Computed values

At the r2SCAN level, Nb_Al in tetragonal titanium trialuminide [I4/mmm] (lowest of the nonequivalent sites, elemental-reference or zero-vacancy-energy bounds for the rich limits, equilibrium with other compounds disregarded) (remark: not checked against measurements) shows a solution energy of Nb under Ti-rich conditions, relative to bulk Nb of -0.06 eV and a solution energy of Nb under Al-rich conditions, relative to bulk Nb of 0.52 eV. According to r2SCAN+rVV10 on rescaled r2SCAN geometries, chlorine trapped by the molybdenum vacancy in orthorhombic molybdenum mononitride [Pnma] (Cl in V_Mo (5 Mo, 6 N nearby), displaced host N, solution energy with vacancy formation, Cl from HCl, H2 released, μ_Mo = elemental Mo) (remark: not checked against measurements; the defect's cell may have distorted, which slightly raises its energy) has a solution energy without ZPE correction of 5.65 eV and an E_sol incl. r2SCAN ZPE of 5.67 eV. According to r2SCAN, Ir_Zr in hexagonal zirconium boride [P6/mmm] (remark: not checked against measurements; may not be converged with the cell's size) has a heat of solution of iridium (references: bulk Ir and bulk Zr) of 5.46 eV. According to r2SCAN+rVV10 on rescaled r2SCAN geometries, sulfur trapped by the cobalt vacancy in cubic cobalt monosilicide [P2_13] (vacancy creation plus S insertion beside 3 Co and 5 Si, H2S dissociating to supply S and give off H2, removed Co at the pure element's chemical potential) (remark: not checked against measurements) has a solution energy without ZPE correction of 5.16 eV and an E_sol incl. r2SCAN ZPE of 5.08 eV. According to optB86b-vdW on r2SCAN geometries, Ge_Nb in trigonal niobium subnitride [P-31m] (remark: not checked against measurements) has a heat of solution of germanium (references: bulk Ge and bulk Nb) of 2.90 eV. According to RPBE on r2SCAN geometries, Al_Si in cubic nickel disilicide [Fm-3m] (rich limits from the elemental reference phases or the onset of spontaneous vacancy formation, neglecting secondary compound phases) (remark: not checked against measurements) has a solution energy of Al under Ni-rich conditions, relative to bulk Al of -1.20 eV and a solution energy of Al under Si-rich conditions, relative to bulk Al of -0.73 eV. At the r2SCAN level, interstitial Be in amorphous Ir45Ta55 (initially placed in the largest voids and relaxed, averaged over sites) (remark: not checked against measurements; a learned potential made the glass) shows a solution energy referenced to bulk Be of -0.77 eV and a solution energy at the saddle point of the lowest-barrier hop, relative to bulk Be of 0.58 eV. At the optB86b-vdW on r2SCAN geometries level, Fe_i in hexagonal vanadium aluminium carbide [P6_3/mmc] (remark: not checked against measurements) shows a solution energy of Fe relative to bulk Fe of 2.77 eV. At the PBEsol on r2SCAN geometries level, Pt on N's site in Ta4N3 [I4/mmm] (vacancy-ordered rock-salt structure, the lowest of the inequivalent sites) (remark: not checked against measurements) shows a Pt impurity formation energy, referenced to bulk Pt and N2 of 7.10 eV. At the HSE06 on r2SCAN geometries level, interstitial Ti in amorphous HfSiO4 (total charge +2, EF halfway between the band edges, sample mean over cells with the metal at each cell's lowest-energy site) (remark: not checked against measurements; a learned potential made the glass) shows an insertion energy relative to an isolated Ti atom of -6.42 eV. According to r2SCAN, interstitial Y in amorphous W2C (initially placed in the largest voids and relaxed, averaged over sites) (remark: not checked against measurements; a learned potential made the glass) has a solution energy referenced to bulk Y of 0.26 eV. At the r2SCAN+rVV10 on rescaled r2SCAN geometries level, P_i in hexagonal AlTi2C [P6_3/mmc] (energetically preferred site, P with 3 Al and 6 Ti neighbors, PH3 as the P source, H2 released) (remark: not checked against measurements) shows a solution energy without ZPE correction of -0.68 eV and an E_sol incl. r2SCAN ZPE of -0.86 eV. According to r2SCAN+rVV10 on rescaled r2SCAN geometries, bromine trapped by the rhodium vacancy in cubic rhodium aluminide [Pm-3m] (Br neighbouring 8 Al and 6 Rh, vacancy creation included, Br from HBr precursor giving off H2, Rh removed to its elemental phase) (remark: not checked against measurements) has a solution energy without ZPE correction of 6.56 eV and an E_sol incl. r2SCAN ZPE of 6.55 eV. According to r2SCAN, Re_Si in orthorhombic zirconium disilicide [Cmcm] (lowest of the nonequivalent sites, elemental-reference or zero-vacancy-energy bounds for the rich limits, equilibrium with other compounds disregarded) (remark: not checked against measurements) has a solution energy of Re under Zr-rich conditions, relative to bulk Re of 1.36 eV and a solution energy of Re under Si-rich conditions, relative to bulk Re of 2.15 eV. At the r2SCAN level, an extra Nb atom in amorphous Pd80Si20 (relaxed from the largest voids, mean over sites) (remark: not checked against measurements; a learned potential made the glass) shows a solution energy referenced to bulk Nb of 0.08 eV. At the RPBE on r2SCAN geometries level, Au_Ta in trigonal ditantalum carbide [P-3m1] (remark: not checked against measurements) shows a heat of solution of gold (references: bulk Au and bulk Ta) of 3.43 eV.